Simulation summary

* Sr2TiRuO6 [I4/m], ε_biax = -3% in the (110) plane: SevenNet-0 (machine-learned potential) volume 12 Å³ per atom
* LaTiBiO6 [P312]: DFT (PBE) computed band gap 1.6 eV